At the r2SCAN meta-GGA level, Na8La10N2S17 in Cm shows a formation enthalpy of -2.08 eV atom⁻¹.
At the r²SCAN+rVV10 level, rhombohedral KSc2Zr2C3F2 in R-3m shows a formation enthalpy of -1.77 eV atom⁻¹.
At the r2SCAN meta-GGA level, orthorhombic La3NiBi in Pnma shows a formation enthalpy of -0.69 eV atom⁻¹.
At the r²SCAN0 level, orthorhombic RbCa23Zr3TaO32 in Fmm2 shows a formation enthalpy of -3.27 eV atom⁻¹.
At the r²SCAN+rVV10 level, trigonal Hg4Cd30Te in P3 shows a formation enthalpy of -0.01 eV atom⁻¹.
According to HSE06+D3, triclinic BiHgF8 in P-1 has a formation enthalpy of -1.50 eV atom⁻¹.
According to r2SCAN meta-GGA, monoclinic MnZnSb in P2_1/m has a formation enthalpy of -0.13 eV atom⁻¹.
At the r2SCAN meta-GGA level, Sc2ZrGe3 in Cmcm shows a formation enthalpy of -0.89 eV atom⁻¹.
At the r2SCAN meta-GGA level, Pb3O4 in P42/mbc shows a formation enthalpy of -1.17 eV atom⁻¹. In the lab, it shows a formation enthalpy of -718.4 kJ/mol, or -1.064 eV/atom (298.15 K).
According to r²SCAN+D4, Nb5Sb9Se20 in P1 has a formation enthalpy of -0.51 eV atom⁻¹.
According to r2SCAN meta-GGA, AgCuMg4In2S8 in Pm has a formation enthalpy of -1.12 eV atom⁻¹.
According to r2SCAN meta-GGA, trigonal Ca2Hf7O16 in P-31c has a formation enthalpy of -3.74 eV atom⁻¹.
At the r2SCAN meta-GGA level, orthorhombic Ba2Zr3Ir7Pt2Al5 in Amm2 shows a formation enthalpy of -0.95 eV atom⁻¹.
According to r²SCAN+rVV10, HgAs2O6 in P-31m has a formation enthalpy of -1.20 eV atom⁻¹.
According to HSE06 hybrid DFT, monoclinic CaYCuHgO4 in P2/m has a formation enthalpy of -2.14 eV atom⁻¹.
At the r2SCAN meta-GGA level, monoclinic PdAl4F15 in C2 shows a formation enthalpy of -3.35 eV atom⁻¹.
According to r2SCAN meta-GGA, hexagonal RbHf5N6 in P6_3/mmc has a formation enthalpy of -1.71 eV atom⁻¹.
At the HSE06 hybrid DFT level, monoclinic Al3Se2S in C2/m shows a formation enthalpy of -0.89 eV atom⁻¹.
At the r²SCANh level, orthorhombic CaRuAl2 in Cmcm shows a formation enthalpy of -0.46 eV atom⁻¹.
According to r²SCAN+rVV10, trigonal Ba2O in P-3m1 has a formation enthalpy of -1.74 eV atom⁻¹.
According to r²SCAN+U, rhombohedral MnV2O7 in R-3 has a formation enthalpy of -2.15 eV atom⁻¹.
According to r²SCAN+rVV10, A15 Ta has a formation enthalpy of 0.02 eV atom⁻¹.
At the r2SCAN meta-GGA level, rhombohedral Pd3Se6S2 in R-3 shows a formation enthalpy of -0.23 eV atom⁻¹.
At the r2SCAN meta-GGA level, orthorhombic La2NiSi in Pmc2_1 shows a formation enthalpy of -0.56 eV atom⁻¹.
According to r²SCAN+rVV10, trigonal Si2C2H in P3m1 has a formation enthalpy of -0.26 eV atom⁻¹.
At the r2SCAN meta-GGA level, orthorhombic PaVO5 in Pba2 shows a formation enthalpy of -3.19 eV atom⁻¹.
At the r²SCAN+rVV10 level, NbMoTcS6 in P63/m shows a formation enthalpy of -1.04 eV atom⁻¹.
At the r²SCAN+rVV10 level, cubic Ac3TlO in Pm-3m shows a formation enthalpy of -1.38 eV atom⁻¹.
According to r2SCAN meta-GGA, cubic V3Co4Be7Si in Fm-3m has a formation enthalpy of -0.29 eV atom⁻¹.
According to r²SCAN+U, triclinic AgCu5Ge5BO18 in P1 has a formation enthalpy of -1.39 eV atom⁻¹.
At the r2SCAN meta-GGA level, Nd3Si6N11 in P21/c shows a formation enthalpy of -1.46 eV atom⁻¹.
According to r²SCAN+rVV10, trigonal InGa3Sb17 in P3m1 has a formation enthalpy of -0.02 eV atom⁻¹.